{"formula": "BaSn2Te3", "sg": "P-3m1, trigonal", "case": "keeping the SrSn2Te3 lattice", "xc": "r2SCAN meta-GGA", "average nearest-neighbor distance [Å]": 3.220, "⟨d⟩ from the Ba site to its 6 NNs [Å]": 3.411}
{"formula": "BaZnO2", "sg": "Cmcm, orthorhombic", "case": "ε_biax = +2% in the (010) plane, all other strains zero", "xc": "r2SCAN meta-GGA", "average nearest-neighbor distance [Å]": 2.195, "minimum distance from Zn to its nearest neighbors [Å]": 1.982, "longest Zn–X distance (X = first-shell neighbor) [Å]": 2.033}
{"formula": "Y2C electride", "sg": "R-3m, rhombohedral", "case": "applied [11-20]–[1-100] shear of +1.5%", "xc": "r2SCAN meta-GGA", "average nearest-neighbor distance [Å]": 2.476, "minimum distance from C to its nearest neighbors [Å]": 2.476, "longest C–X distance (X = first-shell neighbor) [Å]": 2.496}
{"formula": "LiAg2Al3O6", "sg": "C2/m, monoclinic", "case": "keeping the LiAg2Ga3O6 lattice", "xc": "r2SCAN meta-GGA", "average nearest-neighbor distance [Å]": 1.984, "⟨d⟩ from the Al site to its 6 NNs [Å]": 1.970}
{"formula": "Sc2SeTe2", "sg": "R-3m, rhombohedral", "case": "applied [1-100]–[11-20] shear of +0.75%", "xc": "r2SCAN+rVV10", "average nearest-neighbor distance [Å]": 2.823, "minimum distance from Sc to its nearest neighbors [Å]": 2.815, "longest Sc–X distance (X = first-shell neighbor) [Å]": 2.874}
{"formula": "Al8P5Sb3", "sg": "Pm", "case": "on the lattice of Ga8P5Sb3", "xc": "r2SCAN meta-GGA", "average nearest-neighbor distance [Å]": 2.416, "⟨d⟩ from the Al site to its 4 NNs [Å]": 2.476}
{"formula": "CdSn2Te2Se", "sg": "C2, monoclinic", "case": "keeping the PbSn2Te2Se lattice", "xc": "r2SCAN meta-GGA", "average nearest-neighbor distance [Å]": 2.885, "⟨d⟩ from the Cd site to its 6 NNs [Å]": 3.094}
{"formula": "ordered In0.5Al0.5P0.5As0.5", "sg": "P-4m2, tetragonal", "case": "keeping the InAlPSb lattice", "xc": "r2SCAN meta-GGA", "average nearest-neighbor distance [Å]": 2.578, "⟨d⟩ from the As site to its 4 NNs [Å]": 2.637}
{"formula": "NbZn6Sn", "sg": "P4/mmm, tetragonal", "case": "keeping the NbPd6Sn lattice", "xc": "r2SCAN meta-GGA", "average nearest-neighbor distance [Å]": 2.757, "⟨d⟩ from the Zn site to its 12 NNs [Å]": 2.809}
{"formula": "LiSnP", "sg": "P63mc", "case": "on the lattice of LiZnP", "xc": "r2SCAN meta-GGA", "average nearest-neighbor distance [Å]": 2.401, "⟨d⟩ from the Sn site to its 10 NNs [Å]": 2.668}
{"formula": "Hf3Se", "sg": "Cmcm, orthorhombic", "case": "keeping the Ti3Se lattice", "xc": "r2SCAN meta-GGA", "average nearest-neighbor distance [Å]": 2.585, "average distance from the Hf site to its first coordination shell [Å]": 2.846}
{"formula": "ordered Mg0.25Zn0.75GeAs2", "sg": "P1, triclinic", "case": "keeping the MgZn3Si4As8 lattice", "xc": "HSE06 hybrid DFT", "average nearest-neighbor distance [Å]": 2.409, "⟨d⟩ from the Ge site to its 4 NNs [Å]": 2.404}
{"formula": "CaYB2O6", "sg": "R-3, rhombohedral", "case": "keeping the BaYB2O6 lattice", "xc": "r2SCAN meta-GGA", "average nearest-neighbor distance [Å]": 1.603, "⟨d⟩ from the Ca site to its 6 NNs [Å]": 2.590}
{"formula": "MgHfCoGa", "sg": "F-43m, cubic", "case": "keeping the MgHfRhGa lattice", "xc": "r2SCAN meta-GGA", "average nearest-neighbor distance [Å]": 2.789, "⟨d⟩ from the Co site to its 8 NNs [Å]": 2.789}
{"formula": "MgAgZn2", "sg": "P4/mmm", "case": "on the lattice of MgPdZn2", "xc": "r2SCAN meta-GGA", "average nearest-neighbor distance [Å]": 2.712, "⟨d⟩ from the Ag site to its 12 NNs [Å]": 2.766}
{"formula": "ordered AlP0.8Sb0.2", "sg": "R3m, rhombohedral", "case": "keeping the Al5As4Sb lattice", "xc": "r2SCAN meta-GGA", "average nearest-neighbor distance [Å]": 2.457, "⟨d⟩ from the P site to its 4 NNs [Å]": 2.471}
{"formula": "wurtzite GaN", "sg": "P63mc", "case": "+6.75% shear strain between [1-100] and [11-20]", "xc": "HSE06 hybrid DFT", "average nearest-neighbor distance [Å]": 1.934, "minimum distance from N to its nearest neighbors [Å]": 1.934, "longest N–X distance (X = first-shell neighbor) [Å]": 1.960}
{"formula": "GeSi2", "sg": "I-4m2, tetragonal", "case": "ε_biax = -3% in the (001) plane, all other strains zero", "xc": "r2SCAN meta-GGA", "average nearest-neighbor distance [Å]": 2.331, "minimum distance from Ge to its nearest neighbors [Å]": 2.345, "longest Ge–X distance (X = first-shell neighbor) [Å]": 2.350}
{"formula": "TiNiAs", "sg": "P63/mmc", "case": "on the lattice of HfNiAs", "xc": "GGA-PBEsol", "average nearest-neighbor distance [Å]": 2.435, "⟨d⟩ from the Ti site to its 12 NNs [Å]": 2.854}
{"formula": "CrRh4", "sg": "I4/m, tetragonal", "case": "under uniaxial strain of +1% in the [100] direction, other dimensions fixed", "xc": "r2SCAN meta-GGA", "average nearest-neighbor distance [Å]": 2.675, "minimum distance from Cr to its nearest neighbors [Å]": 2.673, "longest Cr–X distance (X = first-shell neighbor) [Å]": 2.698}
{"formula": "ordered HgS0.25Te0.75", "sg": "Cm, monoclinic", "case": "keeping the Cd4STe3 lattice", "xc": "r2SCAN meta-GGA", "average nearest-neighbor distance [Å]": 2.688, "⟨d⟩ from the Hg site to its 4 NNs [Å]": 2.770}
{"formula": "CaRu2Sb2", "sg": "I4/mmm, tetragonal", "case": "keeping the LaRu2Sb2 lattice", "xc": "r2SCAN meta-GGA", "average nearest-neighbor distance [Å]": 2.753, "⟨d⟩ from the Ca site to its 16 NNs [Å]": 3.522}
{"formula": "InCu2Sn4", "sg": "R-3m, rhombohedral", "case": "keeping the AgCu2Sn4 lattice", "xc": "r2SCAN meta-GGA", "average nearest-neighbor distance [Å]": 2.694, "⟨d⟩ from the In site to its 8 NNs [Å]": 2.935}
{"formula": "Cd3SnTe4", "sg": "I-42m, tetragonal", "case": "keeping the Zn3SnTe4 lattice", "xc": "r2SCAN meta-GGA", "average nearest-neighbor distance [Å]": 2.732, "⟨d⟩ from the Cd site to its 4 NNs [Å]": 2.709}
{"formula": "In2BNAs2", "sg": "Cm", "case": "on the lattice of In2BNP2", "xc": "r2SCAN meta-GGA", "average nearest-neighbor distance [Å]": 1.922, "average distance from the As site to its first coordination shell [Å]": 2.135}
{"formula": "NiAs-type SnCu", "sg": "P63/mmc", "case": "+2% biaxial strain in the (0001) plane, other dimensions held", "xc": "r2SCAN meta-GGA", "average nearest-neighbor distance [Å]": 2.623, "minimum distance from Sn to its nearest neighbors [Å]": 2.740, "longest Sn–X distance (X = first-shell neighbor) [Å]": 2.740}
{"formula": "VSe", "sg": "P-6m2", "case": "on the lattice of TiSe", "xc": "r2SCAN meta-GGA", "average nearest-neighbor distance [Å]": 2.601, "⟨d⟩ from the V site to its 6 NNs [Å]": 2.601}
{"formula": "MgZn2In2O6", "sg": "R3m, rhombohedral", "case": "keeping the CdZn2In2O6 lattice", "xc": "HSE06 hybrid DFT", "average nearest-neighbor distance [Å]": 2.044, "⟨d⟩ from the Mg site to its 4 NNs [Å]": 2.055}
{"formula": "Ba2Au2Zn", "sg": "Immm, orthorhombic", "case": "keeping the Ba2Rh2Zn lattice", "xc": "r2SCAN meta-GGA", "average nearest-neighbor distance [Å]": 2.863, "⟨d⟩ from the Au site to its 2 NNs [Å]": 2.622}
{"formula": "beta″-MgAl3", "case": "keeping the MgGa3 lattice", "xc": "r2SCAN meta-GGA", "average nearest-neighbor distance [Å]": 2.933, "⟨d⟩ from the Al site to its 12 NNs [Å]": 2.933}
{"formula": "CaNiF6", "sg": "R-3, rhombohedral", "case": "under uniaxial strain of +4.5% in the [1-100] direction, other dimensions fixed", "xc": "r2SCAN meta-GGA", "average nearest-neighbor distance [Å]": 1.836, "minimum distance from Ni to its nearest neighbors [Å]": 1.773, "longest Ni–X distance (X = first-shell neighbor) [Å]": 1.778}
{"formula": "BiTe", "sg": "Fm-3m, cubic", "case": "keeping the InTe lattice", "xc": "r2SCAN meta-GGA", "average nearest-neighbor distance [Å]": 3.114, "⟨d⟩ from the Bi site to its 6 NNs [Å]": 3.114}